| crystal | symmetry | theory | lowest photon energy with direct absorption coefficient α_dir ≥ 1 μm⁻¹ [eV] | calculated absorption onset relative to the band gap [eV] | lowest photon energy with direct absorption coefficient α_dir ≥ 10 μm⁻¹ [eV] | direct absorption coefficient at 589 nm [per μm] | ideal PCE at 0.5 μm absorber thickness (direct transitions only) [%] |
|---|---|---|---|---|---|---|---|
| Na2PuO3 | C2/c | r2SCAN shifted to the HSE06 gap | 3.03 | 0.22 | 3.05 | 0.00 | 3.9 |
| triclinic Br3 Fe1 H4 N1 | P1, #1 | r2SCAN+U+rVV10 shifted to the HSE06 gap | 3.94 | 0.11 | 4.68 | 0.00 | 0.1 |
| monoclinic F1 O2 V1 | Cc, #9 | r2SCAN shifted to the HSE06 gap | 3.57 | 0.23 | 4.01 | 0.00 | 1.2 |
| monoclinic Br7 Ga3 Hf1 | Cm, #8 | r2SCAN+rVV10 shifted to the HSE06 gap | 3.21 | 0.12 | 3.39 | 0.00 | 2.6 |
| CsBe2VCl8 | R-3 | r2SCAN+U+rVV10 shifted to the HSE06 gap | 2.80 | 0.07 | 4.41 | 0.00 | 6.5 |
| tetragonal Br4 Cl2 Fr2 Po1 | I4/mmm, #139 | r2SCAN+rVV10 shifted to the HSE06 gap | 3.68 | 0.35 | 3.75 | 0.00 | 0.6 |
| monoclinic Ba1 F6 Ge2 | C2/c, #15 | r2SCAN shifted to the HSE06 gap | 5.90 | 0.15 | 5.99 | 0.00 | 0.0 |
| orthorhombic Ag1 Li1 O8 Y4 | Cmmm, #65 | r2SCAN shifted to the HSE06 gap | 3.34 | 0.69 | 3.76 | 0.00 | 2.4 |
| monoclinic Ag1 Br4 Co1 Rb1 | P2₁/m, #11 | r2SCAN+U+rVV10 shifted to the HSE06 gap | 3.77 | 0.20 | 4.01 | 0.00 | 0.4 |
| monoclinic C₁₄H₁₂BrClN₂O₄ | P2₁, #4 | r2SCAN+rVV10 shifted to the HSE06 gap | 3.86 | 0.00 | 4.71 | 0.00 | 0.1 |
| tetragonal Ca1 Na2 O12 P4 | P4/nbm, #125 | r2SCAN shifted to the HSE06 gap | 8.00 | 0.49 | 9.16 | 0.00 | 0.0 |
| tetragonal Ca1 Mg6 O8 V1 | P4/mmm, #123 | r2SCAN+U shifted to the HSE06 gap | 4.60 | 1.69 | 4.68 | 0.00 | 0.1 |
| rhombohedral Bi2 Na1 O6 Sb1 | R3, #146 | r2SCAN shifted to the HSE06 gap | 4.44 | 0.09 | 4.45 | 0.00 | 0.0 |
| monoclinic Al2 Ca4 O11 Si2 | C2, #5 | r2SCAN shifted to the HSE06 gap | 7.05 | 0.48 | 7.84 | 0.00 | 0.0 |
| rhombohedral C2 Co1 Hg1 O6 | R-3, #148 | r2SCAN+U shifted to the HSE06 gap | 4.04 | 0.87 | 4.66 | 0.00 | 0.1 |
| monoclinic Ca5 Ge2 N6 | C2/m, #12 | r2SCAN shifted to the HSE06 gap | 3.70 | 0.29 | 4.14 | 0.00 | 0.5 |
| triclinic C₂₀H₂₄CoN₁₄O₄ | P-1, #2 | r2SCAN+rVV10 shifted to the HSE06 gap | 5.42 | 1.08 | 6.51 | 0.00 | 0.0 |
| EuMn(CO3)2 | R-3 | r2SCAN+U shifted to the HSE06 gap | 3.19 | 0.14 | 3.30 | 0.00 | 2.8 |
| tetragonal Am1 Na1 O8 W2 | I-4, #82 | r2SCAN shifted to the HSE06 gap | 3.59 | 0.06 | 5.66 | 0.00 | 0.7 |
| GdScO3 | R-3c | r2SCAN shifted to the HSE06 gap | 5.63 | 0.16 | 5.83 | 0.00 | 0.0 |
| monoclinic Be2 F5 Fr1 | C2, #5 | r2SCAN shifted to the HSE06 gap | 9.03 | 0.21 | 10.11 | 0.00 | 0.0 |
| triclinic F5 K1 Zr1 | P-1, #2 | r2SCAN shifted to the HSE06 gap | 8.15 | 0.04 | 8.39 | 0.00 | 0.0 |
| monoclinic Na1 O4 Pb1 V1 | P2₁/m, #11 | r2SCAN+rVV10 shifted to the HSE06 gap | 4.92 | 0.37 | 4.97 | 0.00 | 0.0 |
| monoclinic Am1 O8 Rb1 W2 | C2/c, #15 | r2SCAN shifted to the HSE06 gap | 3.50 | 0.04 | 5.28 | 0.00 | 0.7 |